Compound  Symmetry  Case  Theory  Remark  Surface energy per unit area [J/m²]  experiment
wurtzite ZnSe  P63mc  (10-10) surface, 10.3 Å film  PBEsol  -  0.4  ZnSe (F-43m): surface energy 0.6 J/m² ((110) face, fracture energy, fracture experiments)
antifluorite lithium selenide  Fm-3m  (110) facet, 4.3 Å thick film  MS2  doubtful: it includes the strain energy of another functional's geometry  0.5  -
PbSn₄Se₅  I4/mmm  (110) facet, 12.0 Å thick film  PET-MAD-S 1.6 (machine-learned potential)  -  0.1  -
rock-salt silver chloride  Fm-3m  (001) facet, 14.0 Å thick film  MACE-MPA-0 (machine-learned potential)  -  0.1  -
zinc-blende CdTe  F-43m  (110) surface, 4.5 Å film  LDA  -  0.3  -
Cu₂InAlO₄  P-3m1  (10-10) facet, 5.3 Å thick film  r2SCAN  -  0.7  -
wurtzite zinc telluride  P6₃mc  (11-20) facet, 4.3 Å thick film  BLYP  doubtful: it includes the strain energy of another functional's geometry  0.1  ZnTe (F-43m): surface energy 0.56 J/m² ((110) face, fracture energy, fracture experiments)
PbSn3O8  Cmmm  (010) surface, 6.8 Å film  SevenNet-0 (machine-learned potential)  -  0.7  -
yttrium platinum antimonide  F-43m  (110) facet, 4.6 Å thick film  PET-MAD-S 1.6 (machine-learned potential)  -  1.2  -
ScGaMgO₄  R3m  (11-20) facet, 8.3 Å thick film  PBE  -  1.1  -
H4NBr  P-43m  (110) surface, 14.0 Å film  TPSS  doubtful: it includes the strain energy of another functional's geometry  0.1  -
CoCu  C2/m  (100) facet, 8.2 Å thick film  EAM (force field)  -  1.7  -
Ta₂NbCN₂  Amm2  (010) facet, 4.6 Å thick film  BLYP  doubtful: it includes the strain energy of another functional's geometry  2.9  -
cassiterite (tin dioxide)  -  (110) facet, 16.8 Å thick film  rigid-ion Morse (force field)  -  1.9  -
alpha-lead fluoride  Pnma  (001) facet, 3.9 Å thick film  CHGNet 0.3.0 (machine-learned potential)  -  0.1  -
vacancy-ordered double perovskite cesium hexachlorostannate  -  (110) facet, 3.7 Å thick film  r2SCAN  -  0.1  -